Calculated properties

| crystal | case | method | remark | Al 2p BE (vs. EF, calibrated to one measured line) [eV] |
|---|---|---|---|---|
| amorphous Al2O3 between Ru(0001) electrodes | Al atom (bonded to 4 O at 1.74 to 1.77 Å; 4.4 Å into the amorphous Al2O3 from the electrode's outer plane) in a stack | PBEsol ΔSCF on r2SCAN geometries | atoms' shifts narrowly missed their lab check; one small model of the interface; the stack has a lower, rebuilt form; the oxide's binding energies are probably too high | 75.07 |
| amorphous Al2O3 between W(110) electrodes | Al atom (bonded to 3 O at 1.76 to 2.05 Å and 2 W at 2.62 to 3.13 Å; 2.3 Å into the amorphous Al2O3 from the electrode's outer plane) in a stack | LAK ΔSCF on r2SCAN geometries | atoms' shifts narrowly missed their lab check; one small model of the interface; the stack has a lower, rebuilt form; the oxide's binding energies are probably too high | 73.88 |
| amorphous Al₂O₃ MIM capacitor with Pt(111) electrodes | Al atom (bonded to 3 O at 1.75 to 1.80 Å and 2 Pt at 2.55 to 2.73 Å; 2.2 Å into the amorphous Al2O3 from the electrode's outer plane) in a stack | PBEsol ΔSCF on r2SCAN geometries | atoms' shifts narrowly missed their lab check; one small model of the interface; the oxide's binding energies are probably too high | 73.40 |
| TiN(001)/a-Al₂O₃/TiN(001) stack | mean line of the regular Al atoms 3 to 5.5 Å from the metal in the amorphous Al2O3 in a stack | LAK ΔSCF on r2SCAN geometries | one small model of the interface; the stack has a lower, rebuilt form; the oxide's binding energies are probably too high | 76.25 |
| monoclinic-phase HfO₂(001) capacitor with Ti₃AlC(001) electrodes | Al atom (bonded to 1 O at 1.83 Å and 8 Ti at 2.67 to 3.16 Å; bonded to the added O; 4.1 Å into the electrode from the electrode's outer plane) at interstitial O (4.1 Å into the electrode from the electrode's outer plane) in a stack | r2SCAN ΔSCF | atoms' shifts narrowly missed their lab check; one small model of the interface; the stack's own moments are left out | 72.55 |